Calculated properties

| Compound | Symmetry | Case | Theory | Remark | Result |
|---|---|---|---|---|---|
| LuIr intermetallic | P6_3/mmc, #194 | - | PBEsol | - | bulk modulus 127 GPa |
| marcasite-type RuAs2 | Pnnm | +1% uniaxial strain along [001] | r2SCAN | without LO-TO splitting | highest Γ-point phonon frequency 302 cm⁻¹ |
| PtSBr2 | P2_1/m, #11 | -2% biaxial strain in the (100) plane | LDA | - | elastic strain energy 3.570 meV per atom; mean in-plane stress σ_∥ (positive = tensile) -1.298 GPa |
| LaPtGe2Si | I4mm | - | r2SCAN | - | room-temperature resistivity 20.0 micro-ohm cm |
| Cu2CdSiO4 | C2/m, #12 | - | HSE06 | - | heat of formation -1.39 eV atom⁻¹ |
| TiIrCu4 intermetallic | F-43m, #216 | - | PBEsol | - | density of states within about 0.2 eV of the Fermi energy 0.790 states/eV per atom; VRH shear modulus G 75.11 GPa; Young's modulus (Voigt–Reuss–Hill average) 200.9 GPa; elastic stiffness constant C11 328.5 GPa; elastic stiffness constant C12 144.6 GPa; elastic stiffness constant C44 65.60 GPa |
| Ga2Al3P2Sb3 | R3m | - | PET-MAD-S 1.6 (machine-learned potential) | - | VRH shear modulus G 33.89 GPa; Young's modulus (Voigt–Reuss–Hill average) 85.69 GPa; elastic stiffness constant C11 108.9 GPa; elastic stiffness constant C12 37.33 GPa; elastic stiffness constant C13 31.63 GPa; elastic stiffness constant C33 127.2 GPa |
| HgZn2SeTe2 | P3m1 | - | r2SCAN | without LO-TO splitting | highest Γ-point phonon frequency 212 cm⁻¹ |
| GaAlBP3 | P3m1 | +1.5% biaxial strain in the (0001) plane | DSH | - | calculated E_g^dir 1.745 eV |
| Na4AuBr2Cl | P2/m, #10 | - | r2SCAN | - | average distance from Br to its 6 nearest neighbors 2.956 Å |
| HfAl3 | Pm-3m | at 12 GPa | HISS | - | density of states within about 0.2 eV of the Fermi energy 0.383 states/eV per atom; average v_F 8.615 10⁵ m/s |
| lead mercury telluride (Pb5HgTe6) | C2/m, #12 | - | PET-MAD-S 1.6 (machine-learned potential) | - | volume per atom 34.1 Å^3/atom |
| Pb3GeSn2S2Se4 | Amm2, #38 | - | PBEsol | - | volume per atom 25.9 Å^3/atom |
| Al4PAs3 | Amm2, #38 | - | HSE06 | - | calculated E_g^dir 2.079 eV |
| zirconium tin telluride (ZrSnTe4) | I-4, #82 | on the lattice of TiSnTe4 | r2SCAN | doubtful | one-third of the trace of the high-frequency dielectric tensor 10.79; mean long-wavelength refractive index 3.285 |
| titanium manganese germanide (TiMn7Ge4) | C2/m, #12 | - | PET-OMat-S (machine-learned potential) | - | highest Γ-point phonon frequency of the simulation cell 311.5 cm⁻¹ |